The (100) surface of monoclinic Nb2Rh5Pt5 [C2/m] (10.4 Å film) was studied in HISS, where its vacuum work function equals 4.54 eV. Within MS0, the (110) surface of cubic ordered Ba0.5Ca0.5Au [Fm-3m] (5.3 Å film) (remark: doubtful) is found to have a DOS near E_F (about ±0.2 eV) of 0.704 states/eV per atom. The (110) surface of orthorhombic CaY2Se4 [Imma] (14.5 Å film) was studied in HSE06, where its ionization energy equals 5.76 eV. Within HSE06, the (001) surface of orthorhombic CsO4I (14.4 Å film) is found to have a calculated direct gap E_g,dir of 4.878 eV. The (11-20) surface of trigonal InAlPSb [P3m1] (8.5 Å film) was studied in vdW-DF2, where its ionization energy equals 5.19 eV. Within HSE06, a zinc dopant on a cadmium site (site 3 of 4) in rhombohedral MgCd4S2Te3 [R3m] (25% Zn) is found to have a calculated largest eigenvalue gap in the neighborhood of the Fermi level of 0.824 eV and a calculated E_LUMO − E_HOMO of 0.824 eV. Within r²SCAN, a neutral vacant indium site in tetragonal Cu2InO4 [I4_1/a] (28-atom cell) is found to have a mean radial displacement of the defect's first coordination shell (positive outward) of 0.184 Å and a maximum host-atom displacement of 0.245 Å. Within MGGAC, tetragonal Hf4Fe [I4/m] is found to have a magnetic moment of 0.07 μB per atom. Within HSE06, an iodine dopant on a chlorine site (site 3 of 4) in triclinic SrCl4 [P-1] (1 in 24) (remark: doubtful: it includes the strain energy of another functional's geometry) is found to have a substitution energy E_sub of -0.38 eV. Within GGA-PBEsol, orthorhombic Ti3Ta [Imm2] is found to have a DOS near E_F (about ±0.2 eV) of 1.245 states/eV per atom and an avg. Fermi velocity v_F of 2.869 10⁵ m/s. Within GAM, a tungsten dopant on an aluminum site (site 3 of 3) in hexagonal MoAl5 [P6_322] (1 in 30) is found to have a DOS near E_F (about ±0.4 eV) of 0.304 states/eV per atom. The (100) surface of monoclinic ordered InP0.5Sb0.5 [C2] (10.9 Å film) was studied in r2SCAN+D3(BJ)-ATM+SOC, where its calculated direct gap E_g,dir equals 0.946 eV.